Computed values

With LDA, we obtain for ordered PbSe₀.₅Te₀.₅ (space group Pmn2₁, #31) (remark: doubtful: it includes the strain energy of another functional's geometry) a formation enthalpy of -0.4 eV/atom.

Calculations on the thallium cobalt fluoride TlCoF₆ (space group R3̄, #148) with r²SCAN yield a cell volume per atom of 13 Å3/atom.

With GGA-PBEsol, we obtain for ordered Hf₀.₅Zr₀.₅Sb₀.₅As₀.₅ (space group P3̄m1, #164) a formation enthalpy of -1.0 eV/atom.

With r²SCAN, we obtain for the strontium ruthenium cobalt oxide SrRuCoO₆ (space group P3̄1m, #162) a net magnetization of 0.5 Bohr magnetons per atom.

With HSE, we obtain for the Ni-Co-In compound NiCo₆In (space group P4/mmm, #123) a N(E) within ~0.2 eV of EF of 0.207 states/eV per atom, a spin polarization near EF of 11.12 % and a maximum site-projected spin moment of 2.070 Bohr magnetons.

With PET-OMAD-S (machine-learned potential), we obtain for a sheet of HfZrTi2Se8 (+1% uniaxial strain in its plane, at right angles to a shortest lattice vector) a strain energy per atom of 0.739 meV/atom and a σ2D (uniaxial, tensile positive) of 0.601 N/m.

With r²SCAN, we obtain for the zirconium silver germanide ZrAgGe (space group I4/mmm, #139) a cell volume per atom of 18 Å3/atom.

With SevenNet-l3i5 (machine-learned potential), we obtain for the barium lead tin oxide BaPbSn₂O₆ (space group Pmm2, #25) a lowest zone-center optical phonon frequency (negative if imaginary) of 35.36 1/cm.

Calculations on the calcium aluminum oxide Ca₂Al₂O₅ (space group Ima2, #46) (pressurized to 2 GPa) with HSE yield a longest O–X distance (X = first-shell neighbor) of 1.886 angstrom and a volumetric strain of -1.224 %.

Calculations on the barium lead aluminum sulfide BaPbAl₄S₈ (space group P422, #89) (+1.5% biaxial strain parallel to (100)) with r²SCAN yield a cell volume per atom of 25 Å3/atom.

Calculations on Ca2Ni6SnC (space group R-3m) with MACE-MPA-0 (machine-learned potential) yield a Voigt–Reuss–Hill shear modulus of 44.71 GPa, a polycrystalline Young's modulus (Hill) of 115.8 GPa, an elastic constant C11 of 144.8 GPa, an elastic constant C12 of 60.52 GPa, an elastic constant C13 of 71.80 GPa and an elastic constant C33 of 150.8 GPa.

With r²SCAN, we obtain for Y3GaO6 (space group Cmc21) (+2% biaxial strain in the (001) plane) a strain energy per atom of 8.439 meV/atom and an average of the two in-plane principal stresses (tension taken as positive) of 5.172 GPa.